{"formula": "1:2 ordered perovskite barium zinc tantalate", "xc": "r2SCAN meta-GGA", "mean atomic volume [Å³ per atom]": 13.8}